[PBEsol (partly with r2SCAN force constants) + T-matrix and Boltzmann transport] bixbyite In2O3 (space group Ia-3), Sb on In's site, S6-symmetric In site, charge +2, no free-carrier scattering (remark: the same calculation in r2SCAN missed its lab check on dopants that give free carriers; the defect's scattering is probably a little low): 300 K lattice thermal conductivity at a defect density of 1E17 cm-3 = 12.8 W/(m·K), phonon thermal conductivity at room temperature and a defect density of 1 × 10¹⁸ cm⁻³ = 12.8 W/(m·K), κph (T = 300 K, n_def = 1 × 10¹⁹ cm⁻³) = 12.7 W/(m·K), lattice thermal conductivity (LTC) with 1 × 10^20 defects/cm^3 at room temperature = 12.2 W/(m·K), lattice thermal conductivity (LTC) with 1 × 10^21 defects/cm^3 at room temperature = 9.77 W/(m·K)
[rev-vdW-DF2 on r2SCAN+rVV10 geometries] Na single atom + V_S(top) in free-standing 1H-WS2 monolayer (remark: the same calculation in r2SCAN+rVV10 missed its lab check): E_ads at the most favorable site, referenced to the isolated atom, positive for binding = 1.88 eV, transition-state energy relative to the isolated atom, for passage through the sheet = 6.61 eV, energy at the most stable site relative to an adatom on the pristine sheet = -1.13 eV, energy relative to an adatom on the pristine sheet at the transition state for passing through = 7.37 eV
[PBE0-D3(BJ)//ωB97X-D3(BJ)] cleavage of the CCl2I–F bond in gas-phase CFCl2I (remark: not checked against measurements): BDE at 0 K = 4.24 eV
[RPBE] bcc Mo, nickel–vacancy pair, in the lowest form on its migration path (remark: the same calculation in PBEsol missed its lab check): algebraically smallest eigenvalue of Pij, the elastic dipole tensor (positive if the crystal expands) = -15.3 eV, intermediate eigenvalue of the elastic dipole tensor (positive for lattice expansion) = -14.7 eV, largest eigenvalue of the defect force-dipole tensor (positive when the defect expands the lattice) = -14.7 eV
[harmonic transition-state theory on rev-vdW-DF2] the reaction Ir(MeCp)(chd)* + O* → Ir(cyclo[C(CH2)CHCHCHCH])(chd)* + OH* on Ir(111) precovered with 5.0 O per nm², 1.61 nm² cell, chd: 1,3-cyclohexadiene (remark: this method missed its lab check on clean surfaces' barriers; may be too fast, as any rise to the separated fragments isn't counted): log10 k_fwd (s⁻¹ per site, unit coverages) at 200 °C = 0.4, log10 k_fwd (s⁻¹ per site, unit coverages) at 300 °C = 2.5, log10 k_fwd (s⁻¹ per site, unit coverages) at 400 °C = 3.9
[r2SCAN+rVV10] otherwise H-covered Si(001)-2×1 with unrebonded SB steps, reaction GeH2(g) → GeH2* (addition to dangling bonds; the Ge atom bridges the two sites) at two neighbouring atoms of a step's edge (bare Si and bare Si), 4.73 nm² cell (remark: not checked against measurements): reaction energy from separated reactants to product = -3.40 eV
[ωB97X-D3(BJ)] gaseous AlMeCl, name: chloro(methyl)aluminium: charge on the Al atom from Hirshfeld population analysis (HPA) = 0.39 e, Hirshfeld (stockholder) charge of the coordinated methyl group = -0.15 e, charge on the Cl atom from Hirshfeld population analysis (HPA) = -0.24 e, unpaired spin population on aluminum from Hirshfeld analysis = 0.77, Hirshfeld spin on the Me ligand = 0.15, unpaired spin population on chlorine from Hirshfeld analysis = 0.08
[DFT (LDA)] Zn and Si co-doped wurtzite GaN (12.5% and 12.5% of cation sites, respectively), stress-free, one quasi-random Ga36Zn6Si6N48 cell (remark: not checked against measurements): ε11^S (static, ⊥ c) = 10.15, static dielectric constant parallel to c at constant strain, ε∥^S = 11.20
[r2SCAN-D4//ωB97X-D3(BJ)] gas-phase dissociative ionization e⁻ + SiH2(NHtBu) → SiH(NHtBu)⁺ + H + 2 e⁻ (remark: not checked against measurements): Eth (thermochemical, 0 K) = 10.01 eV
[PBEsol + Landauer transport] asymmetric tilt GB with tilt axis [110], misorientation angle 78.6° and boundary planes (0 0 1) and (-7 7 2) in CsCl-type NiAl (remark: the same calculation in r2SCAN missed its lab check on pure metals' clean boundaries): RA product = 0.718 fΩ m², mean reflection coefficient for electrons arriving from the (0 0 1) grain = 40.5 %, mean reflection coefficient for electrons arriving from the (-7 7 2) grain = 44.0 %, specific Landauer conductance (per unit area) = 0.5876 ×10¹⁵ S/m²
[r2SCAN on r2SCAN+rVV10 geometries] regular-density glassy SiO2 (structure created by bond switching), one Ar atom, at one cell's bottleneck, in a ring of 7 Si and 7 O atoms, centred 2.33 Å from the nearest atom of the undisturbed glass, closest contact Ar to O 2.62 Å (remark: the same calculation in r2SCAN+rVV10 missed its lab check on average over such films; the glass is a bond-switching model): Ea for permeation (highest transition state on the easiest route through the glass vs. the free gas) = 1.17 eV, activation energy for diffusion, from the most stable site to the top of the easiest path through the glass = 1.14 eV
[scalar-relativistic CCSD(T)] isolated neutral Ga–Ru atom pair, lowest electronic state found, classical scattering by the repulsive part of the potential, by centre-of-mass energy (remark: not checked against measurements; less sure, as one determinant describes the pair poorly): MTCS at 100 eV = 4.23 Å²
[ωB97M-V//ωB97X-D3(BJ)] gaseous PI3, name: phosphorus triiodide: P 3p contribution to the orbital occupied by the extra electron at the optimized anion geometry = 49 %, I 5p contribution to the orbital occupied by the extra electron at the optimized anion geometry = 45 %, RMS radius of the excess-electron orbital in the relaxed anion = 2.4 angstrom
[ωB97M-V//PBE0-D3(BJ)] gas-phase reaction GeF4 + NH3 → GeF3(NH2) + HF (remark: not checked against measurements; the barrier from the reactants' complex may be much higher): one-step enthalpic barrier at 298 K, measured from the isolated reactants = 35.9 kJ/mol, GTS − ΣG(separated reactants) at 298 K and 1 bar, one step = 77 kJ/mol, GTS − ΣG(separated reactants) at 500 K and 1 bar, one step = 106 kJ/mol, GTS − ΣG(separated reactants) at 700 K and 1 bar, one step = 134 kJ/mol
[DFT-r2SCAN] polar orthorhombic (Pca21) ZrO2 with Al on 6.25% of the cation sites and compensating vacancies on 1.56% of the O sites, clamped to the polar phase's (001) plane at +3% biaxial strain, in its own lowest orientation, one quasi-random Zr30Al2O63 cell (remark: not checked against measurements): shortest pseudocubic lattice parameter = 4.971 angstrom, bpc (apc ≤ bpc ≤ cpc) = 5.206 angstrom, largest of the three pseudocubic cell lengths = 5.434 angstrom
[B2GP-PLYP-D3(BJ)//ωB97X-D3(BJ)] gas-phase electron-impact dissociative ionization e + RhCl(OH) → RhCl⁺ + OH + 2e (remark: not checked against measurements): Eth (thermochemical, 0 K) = 11.99 eV